Calculated properties

Q: What does r²SCAN+rVV10 give for the band of the rock of CH3 bonded to C (mixed with the skeletal bend at C bonded to three C and N; the 4th highest in wavenumber of 4 such; one mode per cell) at the reacting site after the step O-H* + Mo(NtBu)2(NMe2)2 → O-Mo(NtBu)2(NMe2)* + HNMe2 on SiO2(101) (α-cristobalite, 4.9 single silanols/nm²) (1.6 nm² cell) (remark: such values missed their lab check in r2SCAN+rVV10; the product may have lower forms; less sure, as it couples to atoms that were held)?
A: The wave number (harmonic) is 569 1/cm and the harmonic frequency of the deuterated isotopologue (D replacing H) is 505 1/cm.

Q: What does DFT-PBEsol give for the band of the rock of NH2 bonded to two Si (one mode per cell) at the reacting site after the step N-MoCl4* + NH3 → N-MoCl3(NH2)* + HCl (earlier: MoCl5 binds at N-H and loses Cl as HCl; one surface proton had also moved) on (0001)-oriented β-Si3N4 with 6.0 NH2 and 6.0 NH surface species per nm² (1.5 nm² cell) (remark: such values missed their lab check in r2SCAN+rVV10; the product may have lower forms; less sure, as it couples to atoms that were held)?
A: The wave number (harmonic) is 821 1/cm.

Task: estimate the r²SCAN+rVV10 result for the band of the C-C stretch of CH bonded to two C and Ru (mixed with the skeletal bend at Ru bonded to five C and three Si; the lower in wavenumber of 2 such; one mode per cell) at the reacting site after the step Si-H* + RuCp2 → Si-Ru(C5H5)* + CpH on Si(100)-(2×1)-H phase with all dimers doubly occupied as H–Si–Si–H (1.2 nm² cell) (remark: the product may have lower forms).
Answer: wave number (harmonic) 1120 1/cm and harmonic frequency of the deuterated isotopologue (D replacing H) 1063 1/cm

Task: estimate the DFT (r2SCAN) result for interstitial C in monoclinic HfO2 [P21/c] (charge +2, C1 symmetry, local vibrational mode: the 3rd highest of 3, mostly of atoms other than the defect's C) (remark: its lab check passed, but had no case like this; may lie within the host's longitudinal optical band).
Answer: wave number within the harmonic approximation 844 1/cm and harmonic vibrational wavenumber after ¹²C → ¹³C isotopic substitution of the defect's C 841 1/cm

Task: estimate the RPBE at r²SCAN's lattice result for C on Al's site next to F on O's site in alpha-Al2O3 [R-3c] (charge +2, C1 symmetry, local vibrational mode: the 3rd highest of 3, mostly of atoms other than the defect's C and F) (remark: its lab check passed, but had no case like this).
Answer: wave number within the harmonic approximation 1024 1/cm